DFT results

Task: estimate the DFT-r2SCAN result for K2PbF4 (P21/c).
Answer: calculated band gap Eg 4.73 eV

Q: What does DFT-HSE06 give for Li4O3H3Br (P21/m)?
A: The calculated band gap Eg is 6.12 eV.

Q: What does DFT-HSE06 give for BaRbBr3 (R3c)?
A: The calculated band gap Eg is 5.69 eV.

Task: estimate the r2SCAN+U result for hexagonal strontium nickelate.
Answer: calculated band gap Eg 1.76 eV

Task: estimate the DFT-r2SCAN result for BeIrRe (Ima2) (no spin).
Answer: calculated band gap Eg 0.00 eV

Q: What does DFT-HSE06 give for CaSO4·2H2O gypsum?
A: The calculated band gap Eg is 7.89 eV.

Task: estimate the DFT-HSE06 result for Sr3MnTiO7 (Cmcm).
Answer: calculated band gap Eg 3.14 eV

Task: estimate the DFT-HSE06 result for HfSe2S (P21/m).
Answer: calculated band gap Eg 0.81 eV